Simulation summary

1. amorphous InGaZnO4 (cooled at 270 K/ps), O atom (bonded to 1 In and 2 Ga; 3.05 Å from the defect) at an O vacancy holding one H (charge -1; as H on metal; the missing O was bonded to 1 In, 1 Ga and 2 Zn; nearest metals Zn at 1.8 Å, In at 2.0 Å, Ga at 2.2 Å, Zn at 2.3 Å and In at 3.4 Å): DFT-r2SCAN (remark: such values missed their lab check; a learned potential made the glass; it may ionize in a larger cell; metals trap two of the electrons, and in HSE06 such forms are almost never as stable as charge +1; includes a lasting rearrangement of the glass) C_Q(¹⁷O) 4.80 MHz, η (EFG) 0.43
2. amorphous In-Ga-Zn oxide (In:Ga:Zn = 3:1:1), O atom (bonded to 3 In at 2.05 to 2.21 Å), defect-free, quenched sample 1: DFT-r2SCAN (remark: such values missed their lab check; a learned potential made the glass) C_Q(¹⁷O) 3.84 MHz, η (EFG) 0.20
3. amorphous InGaZnO_x (In/Ga/Zn molar ratio 2/1/2), O atom (bonded to 3 In at 2.07 to 2.13 Å), pristine structure from quench run 4: LAK on r2SCAN geometries (remark: such values missed their lab check; a learned potential made the glass; the sign means little, as η is near 1) C_Q(¹⁷O) -4.70 MHz
4. amorphous form of In2O3, O atom (bonded to 3 In; 3.13 Å from the defect) at an O vacancy (charge 0; the missing O was bonded to 4 In; nearest metals In at 2.0 Å, In at 2.0 Å, In at 2.4 Å, In at 2.7 Å and In at 4.0 Å): DFT-r2SCAN (remark: such values missed their lab check; a learned potential made the glass; it may ionize in a larger cell) C_Q(¹⁷O) 2.74 MHz, η (EFG) 0.43
5. amorphous InGaZnO_x (In/Ga/Zn molar ratio 2/2/1), O atom (bonded to 2 In and 1 Ga; 3.21 Å from the defect) at interstitial H (charge -1; as H on metal; nearest metals In at 1.7 Å, In at 3.1 Å, In at 3.2 Å, Ga at 3.4 Å and Ga at 3.5 Å): DFT-r2SCAN (remark: such values missed their lab check; a learned potential made the glass; usually not the lowest form at this charge; includes a lasting rearrangement of the glass) C_Q(¹⁷O) 5.07 MHz, η (EFG) 0.43
6. amorphous InGaZnO_x (In/Ga/Zn molar ratio 10/1/1), O atom (bonded to 2 In and 1 Zn; to 3 In and 1 Zn without the defect; 2.30 Å from the defect) at an O vacancy (charge +2; the missing O was bonded to 3 In and 1 Zn; nearest metals In at 2.5 Å, In at 2.5 Å, In at 2.6 Å, Zn at 2.7 Å and In at 3.3 Å): LAK on r2SCAN geometries (remark: such values missed their lab check; a learned potential made the glass) C_Q(¹⁷O) 4.27 MHz
7. amorphous In-Zn mixed oxide with a molar In-to-Zn ratio of 1:1, O atom (bonded to 1 In and 3 Zn; 2.93 Å from the defect) at an O vacancy holding one H (charge -1; as H on metal; the missing O was bonded to 1 In and 3 Zn; nearest metals Zn at 1.8 Å, Zn at 2.1 Å, In at 2.2 Å, Zn at 2.4 Å and Zn at 3.3 Å): LAK on r2SCAN geometries (remark: such values missed their lab check; a learned potential made the glass; it may ionize in a larger cell; metals trap two of the electrons, and in HSE06 such forms are almost never as stable as charge +1) C_Q(¹⁷O) 1.16 MHz
8. amorphous InGaZnO_x (In/Ga/Zn molar ratio 5/1/3), O atom (bonded to 3 In and 1 Zn; 3.19 Å from the defect) at an O vacancy (charge 0; the missing O was bonded to 3 In and 1 Ga; nearest metals In at 2.0 Å, In at 2.1 Å, In at 2.3 Å, Ga at 2.6 Å and In at 3.5 Å): HSE06 on r2SCAN geometries (remark: such values missed their lab check; a learned potential made the glass; it may ionize in a larger cell) C_Q(¹⁷O) 1.87 MHz
9. amorphous InGaZnO_x (In/Ga/Zn molar ratio 3/1/2), O atom (neighbours Zn at 1.84 Å (which has 4 O), In at 2.10 Å (5 O), In at 2.13 Å (5 O); 3.04 Å from the defect) at an O vacancy holding one H (charge +1; as H on metal; the missing O was bonded to 2 In and 2 Zn; nearest metals Zn at 1.9 Å, In at 2.1 Å, In at 2.9 Å, Zn at 3.1 Å and Ga at 3.1 Å): DFT-r2SCAN (remark: such values missed their lab check; a learned potential made the glass) C_Q(¹⁷O) 4.79 MHz, η (EFG) 0.39
10. amorphous In-Ga-Zn oxide (In:Ga:Zn = 4:2:3), O atom (bonded to 2 In and 1 Zn; to 2 In and 2 Zn without the defect; 2.73 Å from the defect) at an O vacancy holding two H (charge +2; as one H on metal and a hydroxyl; the missing O was bonded to 3 In; nearest metals In at 2.1 Å, In at 2.5 Å, Zn at 2.8 Å, In at 2.9 Å and Zn at 3.4 Å): HSE06 on r2SCAN geometries (remark: such values missed their lab check; a learned potential made the glass) C_Q(¹⁷O) 4.31 MHz
11. amorphous InGaZnO_x (In/Ga/Zn molar ratio 1/1/4), O atom (bonded to 1 Ga and 3 Zn; 3.46 Å from the defect) at an O vacancy holding one H (charge -1; as H on metal; the missing O was bonded to 4 Zn; nearest metals Zn at 1.5 Å, Zn at 1.7 Å, In at 2.1 Å, Zn at 2.7 Å and Zn at 3.3 Å): DFT-r2SCAN (remark: such values missed their lab check; a learned potential made the glass; it may ionize in a larger cell; metals trap two of the electrons, and in HSE06 such forms are almost never as stable as charge +1) C_Q(¹⁷O) 2.21 MHz, η (EFG) 0.62
12. amorphous Ga-Zn mixed oxide with a molar Ga-to-Zn ratio of 1:5, O atom (bonded to 4 Zn; 3.94 Å from the defect) at an O vacancy (charge 0; the missing O was bonded to 4 Zn; nearest metals Zn at 1.5 Å, Zn at 1.7 Å, Zn at 2.0 Å, Zn at 2.1 Å and Zn at 2.8 Å): LAK on r2SCAN geometries (remark: such values missed their lab check; a learned potential made the glass) C_Q(¹⁷O) -1.76 MHz
13. amorphous In-Ga oxide (In:Ga = 1:1), O atom (bonded to 4 In; 3.21 Å from the defect) at interstitial H (charge -1; as H on metal; nearest metals Ga at 1.7 Å, Ga at 2.2 Å, In at 2.3 Å, In at 2.9 Å and Ga at 3.1 Å): HSE06 on r2SCAN geometries (remark: such values missed their lab check; a learned potential made the glass; usually not the lowest form at this charge; includes a lasting rearrangement of the glass) C_Q(¹⁷O) 1.49 MHz
14. amorphous In-Zn mixed oxide with a molar In-to-Zn ratio of 1:2, O atom (bonded to 1 In and 3 Zn at 2.01 to 2.17 Å), pristine structure from quench run 1: LAK on r2SCAN geometries (remark: such values missed their lab check; a learned potential made the glass) C_Q(¹⁷O) 3.53 MHz
15. amorphous InGaZnO_x (In/Ga/Zn molar ratio 2/1/1), O atom (bonded to 2 In and 2 Ga; 3.56 Å from the defect) at interstitial H (charge +1; as a hydroxyl; nearest metals In at 2.6 Å, In at 2.8 Å, Ga at 2.8 Å, In at 2.9 Å and Ga at 3.1 Å): HSE06 on r2SCAN geometries (remark: such values missed their lab check; a learned potential made the glass) C_Q(¹⁷O) -3.19 MHz
16. amorphous In-Ga mixed oxide with a molar In-to-Ga ratio of 3:1, O atom (neighbours In at 2.04 Å (which has 6 O), In at 2.06 Å (5 O), In at 2.07 Å (3 O); 3.63 Å from the defect) at an O vacancy (charge 0; the missing O was bonded to 4 In; nearest metals In at 1.8 Å, In at 2.2 Å, In at 2.3 Å, In at 2.4 Å and Ga at 3.6 Å): HSE06 on r2SCAN geometries (remark: such values missed their lab check; a learned potential made the glass) C_Q(¹⁷O) 4.99 MHz, η (EFG) 0.54
17. amorphous In-Zn oxide (In:Zn = 2:1), O atom (bonded to 3 In at 2.04 to 2.15 Å), defect-free, quenched sample 1: HSE06 on r2SCAN geometries (remark: such values missed their lab check; a learned potential made the glass) C_Q(¹⁷O) 4.89 MHz
18. amorphous InGaZnO_x (In/Ga/Zn molar ratio 1/3/2), O atom (bonded to 2 Ga and 2 Zn; 2.54 Å from the defect) at an O vacancy holding one H (charge -1; as H on metal; the missing O was bonded to 3 Ga and 1 Zn; nearest metals Ga at 2.0 Å, Ga at 2.2 Å, Ga at 2.4 Å, Zn at 2.4 Å and Ga at 3.0 Å): DFT-r2SCAN (remark: such values missed their lab check; a learned potential made the glass; it may ionize in a larger cell; metals trap two of the electrons, and in HSE06 such forms are almost never as stable as charge +1; includes a lasting rearrangement of the glass) C_Q(¹⁷O) 4.42 MHz, η (EFG) 0.27